Computed values

formula  symmetry  system  method  result  experiment
cubic UZrCo2  Fm-3m  -  DFT-r2SCAN  net spin moment 0.23 μB per atom  -
LiClO3  C2/m  -  r2SCAN+rVV10  ΔEf -0.78 eV atom⁻¹  LiClO3 (phase not stated): formation enthalpy = -87.36 kcal/mol, or -0.7577 eV/atom
Sn incorporated into Al39Ga6In3N48  -  -  HSE (32% exact exchange) with Kumagai-Oba charge correction  depth of the thermodynamic transition level ε(+/−) 0.609 eV; U_eff -0.282 eV; photoionization energy 2.20 eV  -
NbRuP  Pnma  (210) surface  RPBE  non-dissociative N2 adsorption energy with the RPBE functional -0.41 eV  -